DFT results

The reaction O-H* + SiH(NMe2)3 → O-Si(NMe2)3* + H2 (SiH(NMe2)3 = tris(dimethylamino)silane) on methyl-terminated amorphous SiO2 with residual OH (2.8 Si-CH3 and 1.4 OH per nm²), a model of SiOCH (supercell area of 1.45 nm²) was studied in r2SCAN+rVV10 (remark: one patch of a glass that a learned potential made; the slab may have a lower form), where its length of the new Si-O bond in the product equals 1.64 Å.